PBE0-D3(BJ)//ωB97X-D3(BJ) gives the gas-phase dissociative ionization e⁻ + ZrCp(NH2)2 → ZrCp(NH2) + NH2⁺ + 2 e⁻ (remark: not checked against measurements) an Eth (thermochemical, 0 K) of 15.29 eV.
B2GP-PLYP-D3(BJ)//ωB97X-D3(BJ) gives the gas-phase ion-pair formation e⁻ + n-C6H14 → CH3CH2CHCH2CH2CH3⁺ + H⁻ + e⁻ (parent molecule: hexane) (remark: not checked against measurements) an Eth (thermochemical, 0 K) of 10.52 eV.
ωB97M-V//ωB97X-D3(BJ) predicts that the gas-phase dissociative electron attachment e⁻ + Rh(Me-amd)(CO)2 → Rh(CO)2⁻ + Me-amd (Me-amd: N,N'-dimethylacetamidinato) (remark: not checked against measurements) has an Eth (thermochemical, 0 K) of 1.98 eV.
B2GP-PLYP-D3(BJ)//ωB97X-D3(BJ) gives the gas-phase dissociative electron attachment e⁻ + RhMe2 → RhMe + CH3⁻ (remark: not checked against measurements; a ground state's spin is unsure) an Eth (thermochemical, 0 K) of 2.43 eV.